V_O defect in the interface region of a-HfO2 on a-In2O3, 1.3 Å into the amorphous In2O3 from interface 1; HSE06 (remark: one site in one model; one charge is only metastable; a nearby site is lower; a lower state of another sort isn't counted; a lower structure may be missing; this method missed its lab check); transition level above valence band of amorphous In2O3 (+2/0): 3.15 eV